Calculated properties

Q: What does PBEsol give for LiMgTlF4 (I4mm)?
A: The hole mass (harmonic mean over directions) is 1.188 m_e, the elastic constant C11 is 90.22 GPa, the elastic constant C12 is 23.67 GPa, the elastic constant C13 is 19.20 GPa and the elastic constant C33 is 53.02 GPa.

Q: What does HISS give for Fe₂Co (Cmmm, #65)?
A: The density of states within about 0.2 eV of the Fermi level is 0.232 states/eV per atom, the spin polarisation near the Fermi level is -23.76 % and the largest spin moment on one atom is 3.313 μB.

Task: estimate the MACE-MPA-0 (machine-learned potential) result for ScCdNi₄ (F4̄3m, #216) (+2% uniaxial strain along [001], other dimensions held) (remark: without LO-TO splitting).
Answer: highest zone-center phonon 266 cm⁻¹

Task: estimate the PBEsol result for AgHg₂Cu₃ (P3̄m1, #164) (remark: without LO-TO splitting).
Answer: highest zone-center phonon 172 cm⁻¹

Task: estimate the PBEsol+DMFT result for HfNb₂Te₆ (P3̄1m, #162).
Answer: largest lasting moment of a d shell in the paramagnet 0.265 μB, largest instantaneous moment of a d shell 1.785 μB and mass enhancement of the quasiparticles 1.159

Q: What does PET-MAD-S 1.6 (machine-learned potential) give for Cd₆BeS₇ (R3m, #160)?
A: The lowest optical phonon at the zone centre (negative if imaginary) is 22.40 cm⁻¹.

Q: What does PBEsol give for BaSrLuAsO₆ (F4̄3m, #216)?
A: The lowest optical phonon at the zone centre (negative if imaginary) is 20.91 cm⁻¹, the mean electronic relative permittivity is 4.435, the long-wavelength refractive index (mean over directions) is 2.106 and the birefringence (extraordinary less ordinary index) is 0.000.

Q: What does GW (G0W0 from r²SCAN) give for Ag₂ZnO₄ (I4₁/a, #88) (on the lattice of Ag2CdO4)?
A: The theoretical band gap is 1.84 eV.

Task: estimate the PBEsol result for CuCd (Pnma, #62) (on the lattice of PdCd).
Answer: density of states within about 0.2 eV of the Fermi level 0.324 states/eV per atom

Task: estimate the PBEsol result for HfAlSi (P-62m).
Answer: phonon-limited resistivity at 300 K 53.6 μΩ cm

Task: estimate the HSE06 result for ordered Ca₂SnSe₃.₅S₀.₅ (Pm, #6).
Answer: volume 25.8 Å³ per atom

Task: estimate the r²SCAN+SOC result for La₂AsO₂ (I4/mmm, #139).
Answer: density of states within about 0.2 eV of the Fermi level 0.208 states/eV per atom